compound & symmetry & case & functional & result \\
\hline
yttrium oxytelluride (Y2O2Te) & C2/c & - & hybrid DFT (HSE06) & calculated energy gap 2.18 eV \\
Os8WTaHf2Sc4 & P4/mmm & - & phonons alone in r2SCAN, at 300 K & r2SCAN electron mean free path at 300 K 42.8 nm \\
CoFeSi2 & P2_1 & double counting: fixed, bands: r2scan, kelvin: 600, wavelength: 5000 & r2SCAN+DMFT at 600 K with a fixed double counting & band gap in the paramagnetic state (DMFT optics) 0.0 eV; DMFT reflectance at 5000 nm 75 %; DMFT-calculated linear absorption coefficient for 5000 nm light 16.3 per μm; DMFT optical conductivity integrated up to 0.5 eV, normalized to the band-structure value 81 %; DMFT solar absorptance of a flat surface 55 %; DMFT luminous transmittance of a 10 nm thick metallic film 28 % \\
Hf3TeS5 & P31m & - & a fit to the RPA's screening (on r2SCAN's bands) & inverse screening length μ 1.26 Å⁻¹ \\